Calculated properties

Q: What does r²SCAN+rVV10 give for HfCl4 adsorbed on pristine Mo(110) (A = 1.12 nm² per cell)?
A: The change in the surface-normal dipole moment per cell on adsorption, positive if its positive end is on the vacuum side is 0.24 e Å, the work-function shift on adsorption is -0.43 eV, the ΔE_ZPE of adsorption is 0.01 eV and the adsorption entropy from harmonic vibrational frequencies at 250 °C and 1 bar is -176 J/(mol K).

Q: What does r²SCAN+rVV10 give for acetone adsorbed on bare TiN(100) (1.16 nm² cell)?
A: The change in the surface-normal dipole moment per cell on adsorption, positive if its positive end is on the vacuum side is -0.36 e Å, the work-function shift on adsorption is 0.54 eV, the ΔE_ZPE of adsorption is 0.02 eV and the adsorption entropy from harmonic vibrational frequencies at 250 °C and 1 bar is -203 J/(mol K).